Calculated properties

At the r2SCAN+rVV10 level, neutral B in an interstitial position (B_i) in Ni3Cu (I4/mmm, no. 139) (32-atom cell) shows a mean density of states in a window of roughly ±0.4 eV centred on E_F of 0.987 states/eV per atom, a spin polarisation in the vicinity of the Fermi level of -63.67 %, a total magnetic moment per cell of 11.97 μ_B and a largest single-site spin moment (m_max) of 0.656 μ_B.

At the r²SCAN level, Cl replacing O (Cl_O) (site 1 of 3) in La438 (Fmmm, no. 69) (1 in 16) shows a mean density of states in a window of roughly ±0.4 eV centred on E_F of 0.082 states/eV per atom, a spin polarisation in the vicinity of the Fermi level of 31.68 % and a largest single-site spin moment (m_max) of 0.867 μ_B.

At the PBEsol level, a neutral vacant In site (Va_In) in Mg4Ag3In (P4/mmm, no. 123) (64-atom cell) shows a mean density of states in a window of roughly ±0.4 eV centred on E_F of 0.274 states/eV per atom.

According to MS-PBEl, Mg substituting for In in Ti3In (Pm-3n) (1 in 8) has a mean density of states in a window of roughly ±0.4 eV centred on E_F of 1.358 states/eV per atom.

At the r²SCAN level, Sc2SnS4 (P4/mmm, no. 123) shows a mean density of states in a window of roughly ±0.4 eV centred on E_F of 0.282 states/eV per atom.

According to r²SCAN, the neutral Ga self-interstitial (Ga_i) in Mg14CrGa (P-6m2, no. 187) (32-atom cell) has a mean density of states in a window of roughly ±0.4 eV centred on E_F of 0.356 states/eV per atom, a spin polarisation in the vicinity of the Fermi level of -5.14 % and a largest single-site spin moment (m_max) of 4.030 μ_B.

According to r²SCAN, Pt replacing Pd (Pt_Pd) in Pd2Cu13 (P-1, no. 2) (1 in 4) has a mean density of states in a window of roughly ±0.4 eV centred on E_F of 0.303 states/eV per atom.

At the AM05 level, MgAg2AsS4 (I-4, no. 82) shows a mean density of states in a window of roughly ±0.4 eV centred on E_F of 0.309 states/eV per atom.

According to PBEsol, the neutral Ca self-interstitial (Ca_i) in Ca3Au2Ga7 (C2/m, no. 12) (36-atom cell) has a mean density of states in a window of roughly ±0.4 eV centred on E_F of 0.342 states/eV per atom.

According to r²SCAN, a neutral Sc-on-Ir antisite in Sc2IrCu (Fm-3m) (32-atom cell) has a mean density of states in a window of roughly ±0.4 eV centred on E_F of 0.573 states/eV per atom.

According to SCAN+rVV10, Sc8P3Te3S (R-3m, no. 166) has a mean density of states in a window of roughly ±0.4 eV centred on E_F of 0.484 states/eV per atom.

At the HSEsol level, the neutral N self-interstitial (N_i) in HfZr2MoN4 (P3m1, no. 156) (32-atom cell) shows a mean density of states in a window of roughly ±0.4 eV centred on E_F of 0.254 states/eV per atom.

According to HSE03, La6AgGa (C2/m, no. 12) has a mean density of states in a window of roughly ±0.4 eV centred on E_F of 1.125 states/eV per atom.

At the WC level, WMo2Al (P42/mmc, no. 131) shows a mean density of states in a window of roughly ±0.4 eV centred on E_F of 0.428 states/eV per atom.

At the EV93 level, Mn replacing Pd (Mn_Pd) in NbPd2 (Immm, no. 71) (25% Mn) shows a mean density of states in a window of roughly ±0.4 eV centred on E_F of 0.732 states/eV per atom, a spin polarisation in the vicinity of the Fermi level of -17.22 %, a total magnetic moment per cell of 3.268 μ_B and a largest single-site spin moment (m_max) of 3.390 μ_B.

According to HSE06, Ca2AgIn (Fm-3m, no. 225) has a mean density of states in a window of roughly ±0.4 eV centred on E_F of 0.523 states/eV per atom.